bare Ru(0001), band of the antisymmetric C-H stretch of CH3 bonded to N (the lower in wavenumber of 2 such; 4 modes per cell) at the reacting site after the step Hf(NMe2)4 → Hf(NMe2)3* + NMe2*, 1.0 nm² cell
functional: rev-vdW-DF2
remark: not checked against measurements; the product may have lower forms
out-of-plane IR intensity per cell: 18 km/mol

the reaction Ir(hfac)* → Ir(CF3C(O)CC(CF3)O)* + H* on Ir(100), hfac: hexafluoroacetylacetonate
functional: harmonic transition-state theory on optB88-vdW//rev-vdW-DF2
remark: the same calculation in rev-vdW-DF2 missed its lab check on barriers
log10 of the rate constant of the forward reaction in s⁻¹ at 200 °C: 5.6
log10 of the rate constant of the forward reaction in s⁻¹ at 300 °C: 7.1
log10 of the rate constant of the forward reaction in s⁻¹ at 400 °C: 8.1
log10 of the reverse rate constant in s⁻¹ at 300 °C, per site at unit coverages: 2.6

diamond-cubic Ge in Fd-3m, Pt on Ge's site, at the measured lattice, charge -1, spin 1/2, about Cs symmetry, nucleus: Pt with 4 Ge at 2.37 to 2.39 Å, part of the defect and with the most spin
functional: HSE06 hybrid DFT
remark: transition-metal guests' couplings missed their lab check; sensitive to the k-mesh; much of the isotropic part may be the PAW potential's error; rough, as it's sensitive to the k-mesh; the orbital term is left out, and may be large
average of the three principal values of the ¹⁹⁵Pt hyperfine tensor: -249 MHz

monoclinic HfO₂ in P2₁/c, monoclinic, Li interstitial defect next to substitutional Sn on the Hf site, in its lowest form at each charge
functional: HSE06 hybrid DFT
remark: not checked against measurements
relaxation volume in charge state -1 with the Fermi level at the valence band maximum: 16.6 Å³
defect relaxation volume in charge state -1 at E_F = E_CBM: 16.5 Å³
biaxial strain coefficient of the formation energy ((001) plane, tensile strain positive) in charge state -1, Fermi energy at the valence-band maximum: -288 meV/%
formation energy strain slope, uniaxial tension ∥ [100], q = -1, E_F − E_VBM = 0: -124 meV/%

amorphous Ga-Zn oxide (Ga:Zn = 5:1), O atom (neighbours Ga at 1.80 Å (which has 3 O), Ga at 1.93 Å (4 O), Ga at 1.99 Å (5 O); 2.01 Å from the defect) at an O vacancy holding one H (charge +1; as H on metal; the missing O was bonded to 3 Ga and 1 Zn; nearest metals Ga at 1.7 Å, Ga at 2.1 Å, Ga at 2.3 Å, Zn at 2.8 Å and Ga at 3.5 Å)
functional: HSE06 on r2SCAN geometries
remark: such values missed their lab check; a learned potential made the glass
¹⁷O quadrupolar coupling constant C_Q: 5.55 MHz
EFG asymmetry parameter η: 0.42

2H-MoTe2 (P63/mmc) with Ti on 4.17% of the Mo sites (5.4×10²⁰ cm⁻³), bulk layered crystal, periodic array of neutral dopants, at the undoped r2SCAN+rVV10 lattice, site symmetry mm2, no spin-orbit coupling
functional: r2SCAN on r2SCAN+rVV10 geometries
remark: not checked against measurements; another form is close in energy, and other methods may prefer it; its carriers are neither clearly free nor bound
M_tot per dopant: 1.98 Bohr magnetons
atom-resolved magnetic moment M(Ti): 0.18 Bohr magnetons
magnetic moment on the atoms neighboring Ti: -0.04 Bohr magnetons

Ru₄₅W₃₀C₂₅ as a non-crystalline solid, melt-quenched, atoms at rest
functional: r2SCAN + Kubo-Greenwood on PBEsol geometries
remark: this method missed its lab check on glasses; some light atoms bonded to each other; a learned potential made the glass
residual resistivity: 146 μΩ·cm

zinc-blende GaP in F4̄3m, cubic, substitutional Si on the Ga site next to substitutional N on the P site, in its lowest form at each charge
functional: DD-r2SCAN
remark: the pair may not be bound; not checked against measurements
relaxation volume in charge state +1 with the Fermi level at the valence band maximum: -25.0 Å³
defect relaxation volume in charge state +1 at E_F = E_CBM: -27.8 Å³
biaxial strain coefficient of the formation energy ((001) plane, tensile strain positive) in charge state +1, Fermi energy at the valence-band maximum: 162 meV/%
minimum ∂E_form/∂ε over orientations, uniaxial tension along [110] with lateral relaxation, charge state +1, Fermi level at E_v: 73 meV/%
strain coefficient of the formation energy (tension positive) for uniaxial loading along [110] with free lateral relaxation, most positive over orientations, charge +1, Fermi level at E_V: 86 meV/%